DFT results

r²SCAN predicts that O_{C} in 3C-SiC (total magnetization (μB): 0 for q = +2, 1 for q = +1) (remark: such values missed their lab check) has a Franck–Condon shift dFC in charge state +2, from the geometry of charge state +1 of 0.11 eV, a Huang–Rhys S of the final charge state +2 after a vertical transition at the geometry of charge state +1 of 1.1, an effective vibrational energy ħΩ of the charge +2 state along the +2/+1 configuration coordinate of 81 meV, a Franck–Condon shift dFC in charge state +1, from the geometry of charge state +2 of 0.11 eV, a Huang–Rhys S of the final charge state +1 after a vertical transition at the geometry of charge state +2 of 1.1 and an effective vibrational energy ħΩ of the charge +1 state along the +2/+1 configuration coordinate of 79 meV.